Simulation summary

a-As2Se3, one Ar atom, at one cell's lowest site, centred 2.79 Å from the nearest atom of the undisturbed glass, closest contact Ar to Se 3.57 Å / r²SCAN+rVV10 (remark: not checked against measurements; a learned potential made the glass) / incorporation energy relative to the isolated gas species (negative if bound) -0.16 eV / zero-point correction to the dissolution energy 0.01 eV
decomposition of Al(C2H5)2(Cp)* into Al(C2H5)(Cp)* and C2H5* on Al/Sc-terminated Al3Sc(111) / harmonic transition-state theory on optB88-vdW//rev-vdW-DF2 (remark: the same calculation in rev-vdW-DF2 missed its lab check on barriers; an adsorbate's ring lies on the surface, and has nearly left its metal) / log10(k1/s⁻¹), forward step, T = 200 °C 9.1 / log10(k1/s⁻¹), forward step, T = 300 °C 9.8 / log10(k1/s⁻¹), forward step, T = 400 °C 10.3
amorphous In-Ga-Zn oxide (In:Ga:Zn = 2:1:3), O atom (neighbours Ga at 1.90 Å (which has 4 O), Zn at 1.91 Å (4 O), In at 2.08 Å (5 O); 3.68 Å from the defect) at interstitial H (charge -1; as H on metal; nearest metals Zn at 1.7 Å, Ga at 1.8 Å, In at 2.6 Å, Ga at 3.0 Å and Zn at 3.0 Å) / LAK on r²SCAN geometries (remark: such values missed their lab check; a learned potential made the glass; usually not the lowest form at this charge) / C_Q (e²qQ/h) of ¹⁷O 3.98 MHz / quadrupolar asymmetry 0.10
α-cristobalite SiO2(101) slab with single (Q3) silanols at a coverage of 4.9 nm⁻², F atom (in C5HCuF6O2; bonded to C; one of 6 alike) of the adsorbed product of the step O-H* + Cu(hfac)2 → O-Cu(hfac)* + Hhfac, coverage 0.61 per nm² / PBEsol ΔSCF on r²SCAN+rVV10 geometries (remark: its lab check passed, but had no case like this; the product may have lower forms) / F 1s binding energy (referenced to the vacuum level of the adsorbate-free surface, calibrated to one measured line) 694.10 eV
reaction Cu(hfac)(vtms)* → Cu(CF3C(O)CC(CF3)O)(vtms)* + H* on Al/Cu-terminated η2-CuAl(001) (axes b < c < a), hfac: hexafluoroacetylacetonate, vtms: vinyltrimethylsilane, SiC5H12 / rev-vdW-DF2 (remark: this method puts whole depositions too far uphill) / ΔE_rxn (species adsorbed separately) 1.06 eV
hafnium zirconate (space group Pc, #7), Al_Hf-N_O associate, polar orthorhombic phase, Hf and Zr in alternate (001) planes, charge +1, spin 1/2, on the O site with 2 Hf and 1 Zr at a mean 2.11 Å, about C1 symmetry, nucleus: Hf with 7 O at 2.08 to 2.29 Å, 3.13 Å from the atom with the most spin / r²SCAN on HSE06 geometries / site spin magnetisation (Voronoi-cell integration) 0.008 electrons
rhombohedral perovskite lanthanum aluminium oxide, Pd_Al / HSE06 (remark: less sure for a partly filled d or f shell; r2SCAN misplaces the host's 4f levels; the host's gap may be too narrow) / donor level (+/0) above Ev 2.63 eV / donor ionization energy (+/0) 2.85 eV / acceptor ionization energy (0/−) 2.96 eV / acceptor level (0/−) below Ec 2.52 eV / transition level (−/3−) above Ev 4.24 eV / transition level (−/3−) below Ec 1.24 eV
amorphous oxide of In and Zn in the atomic ratio 2:1, In atom (bonded to 5 O; 3.40 Å from the defect) at an O vacancy holding one H (charge +1; as H on metal; the missing O was bonded to 3 In and 1 Zn; nearest metals In at 2.1 Å, In at 2.2 Å, In at 2.5 Å, Zn at 2.7 Å and In at 3.6 Å) / LAK on r²SCAN geometries (remark: such values missed their lab check, which had only other elements; a learned potential made the glass; includes a lasting rearrangement of the glass) / ¹¹⁵In C_Q 197 MHz
cubic wolfram (space group Im-3m, #229), Pt randomly substituted for W, 3.0 per 100 lattice sites / LDA on PBEsol geometries / N(EF) 0.54 states/(eV atom)
MgO (space group Fm-3m), Tc on Mg's site, charge +1, spin 1, about D4h symmetry, nucleus: O with 6 Mg at 2.07 to 2.12 Å, 4.69 Å from the atom with the most spin, mean of 16 alike / r²SCAN on HSE06 geometries (remark: in a test radical the isotropic part was over 25% off the all-electron value) / isotropic hyperfine parameter a for ¹⁷O -0.29 MHz / axial component of the ¹⁷O hyperfine tensor, (A∥ − A_iso)/2 -0.17 MHz
Mn monomer at a close-packed step on Rh(100) / transition-state theory on PBEsol (remark: the same calculation in r2SCAN+rVV10 missed its lab check on barriers; the prefactor is assumed, and may be tenfold off) / exchange rate per path for step descent at 25 °C 1.5e-07 s⁻¹ / exchange rate per path for step descent at 100 °C 0.0011 s⁻¹ / exchange rate per path for step descent at 250 °C 32 s⁻¹ / exchange rate per path for step descent at 400 °C 9100 s⁻¹
F adatom on bare InAs(110) / r²SCAN+rVV10 (remark: this method missed its lab check on barriers) / hopping barrier along the easiest diffusion direction 0.315 eV